First-principles data

[rVV10] VMo3S7Se [P3m1]: ΔH_f = -0.9 eV per atom
[PET-OMAD-S (machine-learned potential)] Cs2Rb2Mg4Sb3As [I4mm]: bulk modulus K = 20 GPa
[r2SCAN+D3(BJ)-ATM] C18H4Cl4As4S4 [P-1]: calculated minimum direct energy gap = 0.987 eV
[PET-OMat-S (machine-learned potential)] Hf2Cu2GaSiAs2 [P-4m2]: average volume per atom = 16 Å^3/atom
[r2SCAN+D3(BJ)] NbPtS2Se2 [Pm]: shortest Pt–X distance (X in the first shell) = 2.411 angstrom, longest Pt bond length in the first coordination shell = 2.559 angstrom
[DFT (PBEsol)] Na3CrH6 [C2/m], -1.5% biaxial strain in the (001) plane: largest single-site spin moment (m_max) = 2.638 μ_B, median energy of optical transitions = 6.031 eV, energy relative to the unstrained structure = 1.341 meV atom⁻¹, avg. in-plane stress (+ = tension) = -1.005 GPa
[DFT (PBEsol)] Ti2Zr2O [P4/mmm]: DOS near E_F (about ±0.2 eV) = 1.098 states/eV per atom
[DFT (PBEsol)] Mo2Ir3 [P3m1], at 12 GPa: a = 2.715 angstrom, c = 22.05 angstrom, density = 18.13 g cm⁻³, average nearest-neighbor distance ⟨d_NN⟩ = 2.656 angstrom, ⟨d⟩ from the Ir site to its 12 NNs = 2.706 angstrom
[PET-OMAD-S (machine-learned potential)] Rb2InH5 [P4/mmm]: lowest optical phonon frequency at Γ (imaginary shown as negative) = 53.64 cm⁻¹
[r2SCAN meta-GGA] MgAg2SiSSe3 [Cm]: reciprocal of the direction-averaged inverse hole effective mass = 0.824 mₑ
[r2SCAN meta-GGA] LaAu2Si2 [P4/nmm]: C33 = 175.2 GPa, C44 = 50.58 GPa, ν_H = 0.339, v_L (polycrystal) = 4.175 km s⁻¹, transverse wave speed c_T in a polycrystalline solid = 2.062 km s⁻¹, θ_D from elastic constants = 255.2 K
[HSE06 hybrid DFT] PbSbSe2I [C2/m]: average volume per atom = 33 Å^3/atom
[DFT (PBEsol)] Ce2O3 [P-3m1], -3% biaxial strain in the (11-20) plane: spin polarization near the Fermi level = 92.50 %, largest single-site spin moment (m_max) = 0.886 μ_B, energy relative to the unstrained structure = 16.76 meV atom⁻¹, avg. in-plane stress (+ = tension) = -5.944 GPa
[BLYP+D3] KRb2Ag3O6 [C2/m]: electron effective mass = 0.75 mₑ
[HSE06+D3(BJ)] C10H10Cl4N2Zn [P21/c] (remark: doubtful: the cell isn't fully relaxed): electron effective mass = 4.01 mₑ
[r2SCAN meta-GGA] Sc2Ni9Ga [P4/mmm] (remark: doubtful: it includes the strain energy of another functional's geometry): ΔH_f = -0.3 eV per atom
[PET-MAD-S 1.6 (machine-learned potential)] ordered Sr0.25Ca0.75Po [Pm-3m]: Voigt–Reuss–Hill shear modulus = 24.08 GPa, isotropic Young's modulus in the Voigt–Reuss–Hill (VRH) scheme = 59.31 GPa, C11 = 79.94 GPa, C12 = 15.31 GPa, C44 = 19.74 GPa, ν_H = 0.232
[MN12-SX] LaAuO2 [Pnnm]: calculated band-gap energy = 3.5 eV
[SCAN] CsSrCaO6I [R3] (remark: doubtful: it includes the strain energy of another functional's geometry): ΔH_f = -1.9 eV per atom
[r2SCAN meta-GGA] Pt2Pd3Ni3 [Pmmm], on the lattice of Fe2Pd3Ni3: magnetic moment = 0.5 μ_B/atom
[r2SCAN+rVV10] Bi4SSeTe4 [Cm]: reciprocal of the direction-averaged inverse hole effective mass = 0.284 mₑ
[MS-B86bl] TaPtSe4 [P-3m1], P-3m1 order with 0% unlike pairs: DOS near E_F (about ±0.4 eV) = 0.297 states/eV per atom
[r2SCAN meta-GGA] PbSiGe6 [I-4], -0.75% biaxial strain in the (110) plane: a = 5.784 angstrom, c = 11.50 angstrom, density = 5.793 g cm⁻³, average nearest-neighbor distance ⟨d_NN⟩ = 2.462 angstrom, shortest Ge–X distance (X in the first shell) = 2.419 angstrom, longest Ge bond length in the first coordination shell = 2.667 angstrom
[r2SCAN meta-GGA] Ba2Cu2CoO2Se2 [I4/mmm]: magnetic moment = 0.3 μ_B/atom